DFT results

surface dissociation step CH3CHCH2N(CH3)CH3* + * → CH3CHCHN(CH3)CH3* + H* on Ni/Si-terminated NiSi(111) | rev-vdW-DF2 (remark: the barrier may be too low, as DFT didn't follow the whole path) | C-H distance in the transition state (breaking bond) 1.83 Å | magnitude of the transition state's imaginary frequency (rigid slab) 85 cm-1 | net Bader charge on the adsorbate in the transition state -0.60 e | zero-point correction to the forward barrier -0.17 eV
splitting of chemisorbed CH3C(CH2)CH2 into adsorbed CH3C(CH)CH2 and a hydrogen adatom on Si-terminated Mo3Si(110) | rev-vdW-DF2 | C-H distance in the transition state (breaking bond) 1.46 Å | magnitude of the transition state's imaginary frequency (rigid slab) 861 cm-1 | net Bader charge on the adsorbate in the transition state -1.56 e | zero-point correction to the forward barrier -0.18 eV
reaction Ir(MeCp)(cod)* → Ir(cyclo[CCH2CH2CHCHCH2CH2CH])(MeCp)* + H* on Ir(211), cod: 1,5-cyclooctadiene | rev-vdW-DF2 | C-H distance in the transition state (breaking bond) 1.40 Å | magnitude of the transition state's imaginary frequency (rigid slab) 713 cm-1 | net Bader charge on the adsorbate in the transition state -0.20 e | zero-point correction to the forward barrier -0.13 eV
the reaction CH3* + O* → CH2* + OH* on Ni(111) | rev-vdW-DF2 | C-H distance in the transition state (breaking bond) 1.46 Å | H-O distance in the transition state (forming bond) 1.27 Å | magnitude of the transition state's imaginary frequency (rigid slab) 1600 cm-1 | net Bader charge on the adsorbate in the transition state -1.03 e | zero-point correction to the forward barrier -0.14 eV
H-transfer step from adsorbed CHCHCHC to the Rh(111) surface, CHCHCHC* → CCHCHC* + H* | rev-vdW-DF2 | C-H distance in the transition state (breaking bond) 1.57 Å | magnitude of the transition state's imaginary frequency (rigid slab) 785 cm-1 | net Bader charge on the adsorbate in the transition state -0.56 e | zero-point correction to the forward barrier -0.12 eV
H-transfer step from adsorbed CH3CH2I to the Cu(111) surface, CH3CH2I* → CH2CH2I* + H* | rev-vdW-DF2 (remark: a reactant or product has no intact minimum) | C-H distance in the transition state (breaking bond) 1.78 Å | magnitude of the transition state's imaginary frequency (rigid slab) 771 cm-1 | net Bader charge on the adsorbate in the transition state -0.20 e | zero-point correction to the forward barrier -0.18 eV
H-transfer step from adsorbed CCHCHCHCH(C)O to the Ru(10-15) surface, CCHCHCHCH(C)O* → CCHCCHCH(C)O* + H* | rev-vdW-DF2 | C-H distance in the transition state (breaking bond) 1.59 Å | magnitude of the transition state's imaginary frequency (rigid slab) 846 cm-1 | net Bader charge on the adsorbate in the transition state -2.01 e | zero-point correction to the forward barrier -0.22 eV
the reaction CH2CHO* → CH2CO* + H* on Mo(110) | rev-vdW-DF2 | C-H distance in the transition state (breaking bond) 1.57 Å | magnitude of the transition state's imaginary frequency (rigid slab) 947 cm-1 | net Bader charge on the adsorbate in the transition state -1.19 e | zero-point correction to the forward barrier -0.14 eV
CH3CNCH2* dissociation to CH3CNCH* + H* on Ni-terminated δ-Ni2Si(100) (cell axes ordered b < a < c) | rev-vdW-DF2 | C-H distance in the transition state (breaking bond) 1.81 Å | magnitude of the transition state's imaginary frequency (rigid slab) 659 cm-1 | net Bader charge on the adsorbate in the transition state -0.25 e | zero-point correction to the forward barrier -0.16 eV
H-transfer step from adsorbed CH3N(CH3)CH2CHN(CH3)CH3 to the Co(0001) surface, CH3N(CH3)CH2CHN(CH3)CH3* → CH3N(CH3)CH2CN(CH3)CH3* + H* | rev-vdW-DF2 | C-H distance in the transition state (breaking bond) 1.63 Å | magnitude of the transition state's imaginary frequency (rigid slab) 848 cm-1 | net Bader charge on the adsorbate in the transition state -0.39 e | zero-point correction to the forward barrier -0.14 eV
reaction Ru(tmm)(CO)3* → Ru(CH2C(CH)CH2)(CO)3* + H* on Al-terminated RuAl(100) precovered with 1.9 tmm per nm², 1.61 nm² cell, tmm: trimethylenemethane | rev-vdW-DF2 | C-H distance in the transition state (breaking bond) 1.41 Å | magnitude of the transition state's imaginary frequency (rigid slab) 1041 cm-1 | net Bader charge on the adsorbate in the transition state -2.31 e | zero-point correction to the forward barrier -0.20 eV
CH3NH2* → CH2NH2* + H* on Si-terminated TiSi(210) (b < c < a) | rev-vdW-DF2 | C-H distance in the transition state (breaking bond) 1.69 Å | magnitude of the transition state's imaginary frequency (rigid slab) 884 cm-1 | net Bader charge on the adsorbate in the transition state -0.38 e | zero-point correction to the forward barrier -0.18 eV
reaction (Cp)* → cyclo[CCHCHCHCH]* + H* on Si-terminated ZrSi2(021) (axes c < a < b) | rev-vdW-DF2 | C-H distance in the transition state (breaking bond) 1.67 Å | magnitude of the transition state's imaginary frequency (rigid slab) 1033 cm-1 | net Bader charge on the adsorbate in the transition state -1.10 e | zero-point correction to the forward barrier -0.18 eV
the reaction CH3CHCH2* → CH3CHCH* + H* on Co/Si-terminated CoSi2(110) | rev-vdW-DF2 (remark: the barrier may be too low, as DFT didn't follow the whole path) | C-H distance in the transition state (breaking bond) 1.92 Å | magnitude of the transition state's imaginary frequency (rigid slab) 112 cm-1 | net Bader charge on the adsorbate in the transition state -1.64 e | zero-point correction to the forward barrier -0.16 eV
surface dissociation step CH2CH* + * → C2H2* + H* on Al/Ni-terminated NiAl(110) | rev-vdW-DF2 | C-H distance in the transition state (breaking bond) 1.66 Å | magnitude of the transition state's imaginary frequency (rigid slab) 736 cm-1 | net Bader charge on the adsorbate in the transition state -1.34 e | zero-point correction to the forward barrier -0.13 eV
bond cleavage in CH2C* yielding CHC* + H* on ε-TaN(10-11) terminated by N atoms | rev-vdW-DF2 | C-H distance in the transition state (breaking bond) 1.67 Å | magnitude of the transition state's imaginary frequency (rigid slab) 741 cm-1 | net Bader charge on the adsorbate in the transition state -1.50 e | zero-point correction to the forward barrier -0.14 eV
surface dissociation step CH3CH2CH2CH* + * → CH3CH2CH2C* + H* on Al/Rh-terminated RhAl(110) | rev-vdW-DF2 | C-H distance in the transition state (breaking bond) 1.60 Å | magnitude of the transition state's imaginary frequency (rigid slab) 689 cm-1 | net Bader charge on the adsorbate in the transition state -0.78 e | zero-point correction to the forward barrier -0.14 eV
the reaction CH3CH2CH3* → CH3CHCH3* + H* on Co/Si-terminated CoSi(100) | rev-vdW-DF2 | C-H distance in the transition state (breaking bond) 1.72 Å | magnitude of the transition state's imaginary frequency (rigid slab) 565 cm-1 | net Bader charge on the adsorbate in the transition state -0.28 e | zero-point correction to the forward barrier -0.11 eV
surface dissociation step CH3* + * → CH2* + H* on Hf/N-terminated HfN(100) | rev-vdW-DF2 (remark: the program warned about an electronic state) | C-H distance in the transition state (breaking bond) 1.92 Å | magnitude of the transition state's imaginary frequency (rigid slab) 729 cm-1 | net Bader charge on the adsorbate in the transition state -1.07 e | zero-point correction to the forward barrier -0.14 eV
reaction CH* → C* + H* on Mo/N-terminated β-Mo2N(001) | rev-vdW-DF2 | C-H distance in the transition state (breaking bond) 1.51 Å | magnitude of the transition state's imaginary frequency (rigid slab) 933 cm-1 | net Bader charge on the adsorbate in the transition state -1.21 e | zero-point correction to the forward barrier -0.10 eV
surface dissociation step CH3CH(CH3)CH3* + * → CH3CH(CH2)CH3* + H* on Al/Sc-terminated Al3Sc(111) | rev-vdW-DF2 | C-H distance in the transition state (breaking bond) 1.66 Å | magnitude of the transition state's imaginary frequency (rigid slab) 1005 cm-1 | net Bader charge on the adsorbate in the transition state -0.84 e | zero-point correction to the forward barrier -0.19 eV
splitting of chemisorbed CH2CHCH into adsorbed CHCHCH and a hydrogen adatom on Si-terminated NiSi2(111) | rev-vdW-DF2 | C-H distance in the transition state (breaking bond) 1.72 Å | magnitude of the transition state's imaginary frequency (rigid slab) 593 cm-1 | net Bader charge on the adsorbate in the transition state -1.75 e | zero-point correction to the forward barrier -0.17 eV
H atom transfer from adsorbed CHCHCHCH to the Si-terminated C54-TiSi2(111) surface, leaving CHCHCHC* | rev-vdW-DF2 | C-H distance in the transition state (breaking bond) 1.57 Å | magnitude of the transition state's imaginary frequency (rigid slab) 1282 cm-1 | net Bader charge on the adsorbate in the transition state -2.63 e | zero-point correction to the forward barrier -0.23 eV
reaction Ti(N(CH3)2)2(C2H5)Cl* → Ti(N(CH3)2)2(C2H4)Cl* + H* on Al-terminated γ-TiAl(110) | rev-vdW-DF2 (remark: further bonds break past the saddle) | C-H distance in the transition state (breaking bond) 1.64 Å | magnitude of the transition state's imaginary frequency (rigid slab) 433 cm-1 | net Bader charge on the adsorbate in the transition state -1.53 e | zero-point correction to the forward barrier -0.12 eV
H-transfer step from adsorbed HCO to the Pt(111) surface, HCO* → CO* + H* | rev-vdW-DF2 | C-H distance in the transition state (breaking bond) 1.26 Å | magnitude of the transition state's imaginary frequency (rigid slab) 266 cm-1 | net Bader charge on the adsorbate in the transition state 0.00 e | zero-point correction to the forward barrier -0.11 eV
the reaction CH2CHCHC* → CHCHCHC* + H* on Al-terminated θ-CuAl2(001) | rev-vdW-DF2 | C-H distance in the transition state (breaking bond) 1.95 Å | magnitude of the transition state's imaginary frequency (rigid slab) 735 cm-1 | net Bader charge on the adsorbate in the transition state -2.97 e | zero-point correction to the forward barrier -0.16 eV
the reaction CH2N* → HCN* + H* on Mo/Si-terminated tetragonal MoSi2(110) | rev-vdW-DF2 | C-H distance in the transition state (breaking bond) 1.60 Å | magnitude of the transition state's imaginary frequency (rigid slab) 709 cm-1 | net Bader charge on the adsorbate in the transition state -1.83 e | zero-point correction to the forward barrier -0.15 eV
formation of cyclo[CCCHCHCHCH]* and H* from cyclo[CCHCHCHCHCH]* on the Si termination of tetragonal WSi2(112) | rev-vdW-DF2 | C-H distance in the transition state (breaking bond) 1.64 Å | magnitude of the transition state's imaginary frequency (rigid slab) 404 cm-1 | net Bader charge on the adsorbate in the transition state -1.27 e | zero-point correction to the forward barrier -0.19 eV
the reaction C2H5* → CH3CH* + H* on Si-terminated PtSi(011) (axes b < a < c) | rev-vdW-DF2 | C-H distance in the transition state (breaking bond) 1.86 Å | magnitude of the transition state's imaginary frequency (rigid slab) 608 cm-1 | net Bader charge on the adsorbate in the transition state -0.61 e | zero-point correction to the forward barrier -0.15 eV
the reaction Nb(CH3)3Cl2* → Nb(CH2)(CH3)2Cl2* + H* on Si-terminated NbSi2(10-12) | rev-vdW-DF2 (remark: the barrier may be too low, as DFT didn't follow the whole path) | C-H distance in the transition state (breaking bond) 1.76 Å | magnitude of the transition state's imaginary frequency (rigid slab) 458 cm-1 | net Bader charge on the adsorbate in the transition state -1.55 e | zero-point correction to the forward barrier -0.14 eV
H-transfer step from adsorbed CH3CC to the W(110) surface, CH3CC* → CH2CC* + H* | rev-vdW-DF2 | C-H distance in the transition state (breaking bond) 1.62 Å | magnitude of the transition state's imaginary frequency (rigid slab) 1013 cm-1 | net Bader charge on the adsorbate in the transition state -1.54 e | zero-point correction to the forward barrier -0.16 eV